First-principles data

Sr2LaBiO6 [R-3], electrons
functional: HSE06+SOC
Seebeck coefficient at 900 K (doping 1e+18 per cm³): -688 μV/K
Seebeck coefficient at 900 K (doping 1e+19 per cm³): -490 μV/K
Seebeck coefficient at 900 K (doping 1e+20 per cm³): -295 μV/K
Seebeck coefficient at 900 K (doping 1e+21 per cm³): -124 μV/K

GdTa7O19 [P-6c2, #188]
functional: DFT-r2SCAN
percent change of axes for 1 percent of volume (a): 0.33
percent change of axes for 1 percent of volume (c): 0.34

AsTeS2 [P1], electrons
functional: r2SCAN+SOC
remark: The undoped crystal's own electrons and holes change the coefficient by 10 μV/K or more up to 10¹⁸ per cm³ at 900 K, and the second set's often at heavier doping and lower temperature too. Those values hang on the gap, and on giving electrons and holes the same relaxation time. r2SCAN usually makes a gap too narrow. HSE06 gives these bands a gap of 1.45 eV
Seebeck coefficient at 300 K (doping 1e+18 per cm³): -487 μV/K
Seebeck coefficient at 300 K (doping 1e+19 per cm³): -292 μV/K
Seebeck coefficient at 300 K (doping 1e+20 per cm³): -122 μV/K
Seebeck coefficient at 300 K (doping 1e+21 per cm³): -26 μV/K

Na3SbO4 [P2/c, #13]
functional: DFT-r2SCAN
rms displacement along one axis at 298 K (Na): 0.113 Å
rms displacement along one axis at 298 K (Sb): 0.062 Å
rms displacement along one axis at 298 K (O): 0.079 Å

Ca6ZrSe8 [Fm-3m, #225]
functional: r2SCAN+rVV10
rms displacement along one axis at 0 K (Ca): 0.052 Å
rms displacement along one axis at 0 K (Zr): 0.041 Å
rms displacement along one axis at 0 K (Se): 0.043 Å

CdS [R3m]
functional: r2SCAN+SOC
undoped Seebeck coefficient (900 K): -665 μV/K

Sr2GeSe2S2 [Ama2], electrons
functional: r2SCAN+SOC
highest power factor over relaxation time (300 K): 2.9 ×10¹⁰ W/(m K² s)
highest power factor over relaxation time (600 K): 7.4 ×10¹⁰ W/(m K² s)
highest power factor over relaxation time (900 K): 11 ×10¹⁰ W/(m K² s)

Ca4PtO6 [R-3c, #167]
functional: DFT-r2SCAN
mean on site force constant (Ca): 131 N/m
mean on site force constant (Pt): 705 N/m
mean on site force constant (O): 172 N/m

Cs2MnTe2 [Ibam]
functional: r2SCAN+rVV10
isochoric specific heat at 298 K: 0.212 J/(g K)

Ba6ZrS8 [Fm-3m, #225]
functional: r2SCAN+rVV10
rms displacement along one axis at 0 K (Ba): 0.040 Å
rms displacement along one axis at 0 K (Zr): 0.040 Å
rms displacement along one axis at 0 K (S): 0.055 Å

kröhnkite-type Na2Cd(SeO4)2·2H2O
functional: DFT-r2SCAN
rms displacement at 298 K (H, a): 0.186 Å
rms displacement at 298 K (H, b): 0.164 Å
rms displacement at 298 K (H, c): 0.188 Å
rms displacement at 298 K (Se, a): 0.105 Å
rms displacement at 298 K (Se, b): 0.106 Å
rms displacement at 298 K (Se, c): 0.098 Å

ordered Ge0.5Si0.5 [P-3m1, #164], T = 600 K
functional: DFT-r2SCAN
lattice thermal conductivity within one 100 nm grain (a): 17 W/(m K)
lattice thermal conductivity within one 100 nm grain (b): 17 W/(m K)
lattice thermal conductivity within one 100 nm grain (c): 7.9 W/(m K)

M-NdTaO4
functional: DFT-r2SCAN
mean on site force constant (Nd): 221 N/m
mean on site force constant (Ta): 626 N/m
mean on site force constant (O): 225 N/m

Pd5ZnS [P4/mmm, #123]
functional: DFT-r2SCAN
plasma energy: 2.9 eV
root mean square Fermi speed: 0.38 ×10⁶ m/s
coupling weighted logarithmic mean phonon energy: 12 meV
coupling weighted root mean square phonon energy: 17 meV
lambda times mean square phonon energy: 94 meV²
phonon energy below which half of lambda lies: 12 meV

SrRhF6 [P-1, #2]
functional: DFT-r2SCAN
rms displacement along one axis at 298 K (Sr): 0.109 Å
rms displacement along one axis at 298 K (Rh): 0.084 Å
rms displacement along one axis at 298 K (F): 0.119 Å

tetragonal BaC2 [I4/mmm], holes
functional: HSE06+SOC
highest power factor over relaxation time (300 K): 96 ×10¹⁰ W/(m K² s)
highest power factor over relaxation time (600 K): 120 ×10¹⁰ W/(m K² s)
highest power factor over relaxation time (900 K): 120 ×10¹⁰ W/(m K² s)

Ti2Ru3Sb2 [R3m, #160]
functional: DFT-r2SCAN
isochoric specific heat at 298 K: 0.252 J/(g K)

MgRuSn4 [I4/mcm]
functional: r2SCAN+SOC
remark: The undoped crystal's own electrons and holes change the coefficient by 10 μV/K or more up to 10²¹ per cm³ at 300 K, up to 10²¹ at 600 K and up to 10²¹ at 900 K, and the second set's often at heavier doping and lower temperature too. Those values, of which some even have their sign reversed, hang on the overlap, and on giving electrons and holes the same relaxation time. HSE06 gives these bands no gap
undoped conductivity over relaxation time (300 K): 120 ×10¹⁸ per Ω m s
undoped conductivity over relaxation time (600 K): 140 ×10¹⁸ per Ω m s
undoped conductivity over relaxation time (900 K): 150 ×10¹⁸ per Ω m s

La2MgO4 [Cmce, #64], holes
functional: HSE06+SOC
Seebeck coefficient at 900 K (doping 1e+18 per cm³): 876 μV/K
Seebeck coefficient at 900 K (doping 1e+19 per cm³): 678 μV/K
Seebeck coefficient at 900 K (doping 1e+20 per cm³): 480 μV/K
Seebeck coefficient at 900 K (doping 1e+21 per cm³): 284 μV/K

RuP2O7 [P-1, #2], T = 600 K
functional: DFT-r2SCAN
median free path (heat carriers): 21 nm
median speed (heat carriers): 3.5 km/s
median lifetime (heat carriers): 4.9 ps

Co5MnSe8 [F-43m, #216]
functional: DFT-r2SCAN
remark: without LO-TO splitting
highest zone-center phonon: 288 cm⁻¹

AgMnPdO4 [Imma, #74], T = 600 K
functional: r2SCAN+U
lattice thermal conductivity within one 100 nm grain (a): 2.2 W/(m K)
lattice thermal conductivity within one 100 nm grain (b): 2.8 W/(m K)
lattice thermal conductivity within one 100 nm grain (c): 1.5 W/(m K)

Ca2Sb [I4/mmm, #139]
functional: DFT-HSE06
electronic permittivity: 10.9
refractive index: 3.31
birefringence: 0.070
reflectance below the gap: 0.287
electronic polarisability: 17.1 Å³ per formula unit

SrAlGeF [P4/nmm, #129], T = 600 K
functional: DFT-r2SCAN
frequency below which heat is carried in 100 nm grains (50%): 87 cm-1
frequency below which heat is carried in 100 nm grains (90%): 263 cm-1

Ga2Ge2O7 [P21/c]
functional: DFT-r2SCAN
formation energy: -1.89 eV per atom

LuCuO2 [R-3m, #166]
functional: DFT-r2SCAN
formation energy: -2.57 eV per atom

SiO2 [I-43m]
functional: DFT-r2SCAN
electronic permittivity: 1.88
ionic permittivity: 1.23
refractive index: 1.37
birefringence: 0.000
reflectance below the gap: 0.025
electronic polarisability: 3.06 Å³ per formula unit
observed: SiO2 (amorphous): refractive index 1.458 (fibre core); SiO2 (quartz, P3121): size of the birefringence 0.009 (approximate value); SiO2 (α-quartz, P3121): electronic permittivity 2.4

ZnTi(BO3)2 [P21/c, #14], T = 300 K
functional: DFT-r2SCAN
lattice thermal conductivity: 3.4 W/(m K)
isotopically pure lattice thermal conductivity: 3.5 W/(m K)
lattice thermal conductivity in 100 nm grains: 2.8 W/(m K)
lattice thermal diffusivity: 1.2 mm²/s
isochoric heat capacity: 2.78 MJ/(m³ K)
heat capacity weighted anharmonic linewidth percent of frequency: 3.2

β-HfNBr, T = 600 K
functional: r2SCAN+rVV10
median speed (heat carriers along the best direction): 2.1 km/s
median lifetime (heat carriers along the best direction): 6.6 ps

AgCrSnSe2S2 [Imm2, #44], T = 300 K
functional: DFT-r2SCAN
lattice thermal conductivity within one 100 nm grain (a): 1.4 W/(m K)
lattice thermal conductivity within one 100 nm grain (b): 1.8 W/(m K)
lattice thermal conductivity within one 100 nm grain (c): 1.3 W/(m K)

Mn2FeSbO6 [P21/c, #14]
functional: r2SCAN+U
remark: without LO-TO splitting
highest zone-center phonon: 709 cm⁻¹

Sr2Ru7O18 [P-1]
functional: DFT-HSE06
electronic permittivity: 9.71
refractive index: 3.12
birefringence: 0.143
reflectance below the gap: 0.264
electronic polarisability: 56.1 Å³ per formula unit